Calculated properties

* single Sn adatom at a square-microfacet (A-type) step on the Hf(0001) surface: PBEsol shortest distance to an Hf atom at the bottom of the step 2.98 angstrom, size of the Hirshfeld local spin moment at the step foot 0.00 μ_B